compound  system  theory  remark  quadrupole coupling C_Q of ¹⁷O [MHz]
amorphous-phase InGaZnO4  O atom (bonded to 2 In and 1 Ga; 2.71 Å from the defect) at an O vacancy holding two H (charge 0; as two H on metals; the missing O was bonded to 2 Ga and 1 Zn; nearest metals Ga at 1.7 Å, Ga at 1.9 Å, Zn at 2.0 Å, Zn at 3.8 Å and In at 3.9 Å)  HSE06 on r²SCAN geometries  such values missed their lab check; a learned potential made the glass  4.46